Simulation summary

Formula & Symmetry & System & Theory & Minimum S–S separation [angstrom] \\
\hline
Hg2Zn6Se5STe2 & P1 & far pair & HSE06 & 7.205 \\
Y$_{3}$LaCa$_{4}$Te$_{7}$S & P1, no. 1 & dopants on nearby sites & r²SCAN & 4.172 \\
Ta$_{4}$Ca$_{4}$SO$_{13}$ & Pmma, no. 51 & far configuration & HSE06 & 4.620 \\
Rh$_{4}$BaSO$_{7}$ & R-3m, no. 166 & far configuration & r²SCAN & 4.736 \\